Sc6RhN4 (I4/mmm) by phonons alone in PBEsol, at 300 K -> 300 K mean free path of conduction electrons 17.0 nm
LaBiS (1 1 1) surface (P4/nmm, tetragonal) by DFT-r2SCAN -> surface energy per unit area 0.5 J/m²
BPH$_4$ (P2$_1$2$_1$2$_1$, orthorhombic) by r²SCAN+rVV10 -> modulus of rigidity 5 GPa, E-modulus 12 GPa
CaSn(CO$_3$)$_2$ (P1, triclinic) by DFT-HSE06 -> E$_f$ -1.8 eV atom⁻¹
CuRe$_2$O$_6$ (Immm, orthorhombic) by DFT-r2SCAN -> smallest principal value of ħω_p 2.63 eV, ratio of the second-largest to the largest principal plasma energy 0.46, planar-surface α$_s$ 42 %, daylight transmittance at a film thickness of 10 nm 64 %, plasmonic quality factor −ε$_1$/ε$_2$ at 633 nm 1.04, reflectivity at 633 nm 59 %
SbSiSe$_3$ (P$\bar{3}$1m, trigonal) by Meep, on r²SCAN with the gap of HSE06 -> extinction ratio of the wire grid at 365 nm 46.6 dB, WGP transmission T (λ = 365 nm) 60 %
BaOs$_2$Si$_2$ (Fddd, orthorhombic) by DFT-r2SCAN -> total magnetic moment per atom 0.0 μB/atom
K$_2$S$_2$O$_6$ (P321, trigonal) by DFT-r2SCAN -> mass density 2.28 g/cm^3, energy relative to competing phases 27 meV atom⁻¹, cohesive energy 4.24 eV atom⁻¹ [experiment: density 2.27 g/cm³ (hexagonal)]
TlLaIn$_4$I$_8$ (I$\bar{4}$, tetragonal) by r²SCAN+rVV10 -> E$_f$ -0.9 eV atom⁻¹
Cu$_2$CdSiSe$_2$S$_2$ (C2, monoclinic) by DFT-r2SCAN -> r2SCAN-calculated ε$_{inf}$ 7.55
CuBeAuSnTe$_4$ (I$\bar{4}$, tetragonal) by HSE06+D3 -> calculated direct band gap 0.81 eV, mass density 6.97 g/cm^3, energy relative to competing phases 42 meV atom⁻¹
Sc3Ti4Ge2N10 (R-3m) by DFT-r2SCAN -> calculated E$_{gap}$ 0.0 eV
B$_{21}$O$_{24}$N$_5$ (R32, rhombohedral) by DFT-HSE06 -> E$_f$ -2.2 eV atom⁻¹
PbSn$_2$GeTe$_4$ (R3m, rhombohedral) by r²SCAN+rVV10 -> calculated E$_{gap}$ 0.5 eV
BaSr$_3$In$_6$Ga$_2$Ge$_{15}$ (11$\bar{2}$0) surface (R3, rhombohedral) by DFT-r2SCAN (remark: perhaps lowered by a distortion) -> surface energy per unit area 0.7 J/m²
KBaYWO$_6$ (P4$_2$/mmc, tetragonal) by r²SCAN+rVV10 -> mass density 6.29 g/cm^3, energy relative to competing phases -18 meV atom⁻¹, cohesive energy 6.35 eV atom⁻¹
ReGa$_2$Ge (P4$_2$/mnm, tetragonal) by DFT-r2SCAN -> total magnetic moment per atom 0.0 μB/atom
Zr$_5$TiN$_6$ (P$\bar{3}$m1, trigonal) by linear response in r²SCAN -> electron-phonon coupling constant λ 0.84
Tm$_6$YS$_8$ (Fm$\bar{3}$m, cubic) by linear response in r²SCAN -> electron-phonon coupling constant λ 0.40
BaPbHf$_2$S$_6$ (Pmn2$_1$, orthorhombic) by HSEsol -> total magnetic moment per atom 0.0 μB/atom
BaCdSi (P4/nmm, tetragonal) by r²SCAN+rVV10 -> V/N 28 Å3/atom
LuBi$_3$O$_6$ (1 0 0) surface (P2$_1$/c, monoclinic) by DFT-r2SCAN -> surface energy per unit area 0.5 J/m²
ScAl2MoO6 (R-3m) by r²SCAN+U -> modulus of rigidity 99 GPa, E-modulus 256 GPa
Rh$_5$Si$_3$ (1 0 1) surface (Pbam, orthorhombic) by DFT-r2SCAN -> E$_{vac}$ − E$_F$ 4.4 eV